Simulation summary

WFeRuIr in Pmmm
functional: r2SCAN meta-GGA
electric field gradient Vzz at Ir: 10.0 ×10²¹ V/m²
Ir-site field-gradient asymmetry parameter: 0.90
modulus of the iridium nuclear quadrupole coupling e²Qq/h: 198 MHz
maximum iridium nuclear quadrupole resonance (NQR) frequency: 111 MHz

vertical antimony triiodide/Bi₂Te₂S heterostructure of monolayers
functional: r²SCAN+rVV10 with HSE06 band edges
conduction band discontinuity ΔEc (positive if higher in SbI₃): 0.988 eV

KAuF₄ (potassium tetrafluoroaurate) in I4/mcm, Mössbauer signal from 197Au nuclei
functional: r2SCAN meta-GGA
Au quadrupole splitting: -1.94 mm/s
electric field gradient Vzz at Au: -18.3 ×10²¹ V/m²
Au-site field-gradient asymmetry parameter: 0.09

V₂MoCo in P4/mmm
functional: r²SCAN + spin-orbit coupling
MCA constant: 0.054 MJ/m³
magnetic anisotropy ΔE: 0.018 meV per magnetic atom
anisotropy field: 0.48 T
magnetic hardness parameter √(K/(μ₀M_s²)): 0.92
theoretical maximum energy product: 16 kJ/m³